First-principles data

We ran r2SCAN on AuLaOSe [No. 67] and found that its average Bader charge of La is 2.06 e, its average Bader charge of Au is 0.01 e, its average Bader charge of O is -1.35 e and its average Bader charge of Se is -0.72 e.
We ran r2SCAN on BiInWO6 [P-31c] and found that its average Bader charge of Bi is 2.11 e, its average Bader charge of In is 2.01 e, its average Bader charge of W is 3.14 e and its average Bader charge of O is -1.21 e.
We ran r2SCAN on Y2Ga3Al2 [Cmcm] and found that its average Bader charge of Y is 1.56 e, its average Bader charge of Ga is -1.53 e and its average Bader charge of Al is 0.74 e.
We ran r2SCAN on Mo6LaSe4S4 [No. 1] and found that its average Bader charge of La is 1.94 e, its average Bader charge of Mo is 0.90 e, its average Bader charge of Se is -0.86 e and its average Bader charge of S is -0.98 e.
When Sr2RhIrGe2 [Ibam] is calculated with r2SCAN+rVV10, the average Bader charge of Sr is 1.23 e, the average Bader charge of Rh is -0.59 e, the average Bader charge of Ir is -0.92 e and the average Bader charge of Ge is -0.48 e.
We ran r2SCAN+rVV10 on Pb2OICl [No. 67] and found that its average Bader charge of Pb is 1.27 e, its average Bader charge of O is -1.24 e, its average Bader charge of I is -0.62 e and its average Bader charge of Cl is -0.68 e.
When Mn2C [No. 162] is calculated with r2SCAN, the average Bader charge of Mn is 0.75 e and the average Bader charge of C is -1.50 e.
When C16H12N2NiO5 [No. 2] is calculated with r2SCAN+rVV10, the average Bader charge of N is -1.33 e, the average Bader charge of H is 0.19 e, the average Bader charge of Ni is 1.31 e, the average Bader charge of C is 0.33 e and the average Bader charge of O is -1.25 e.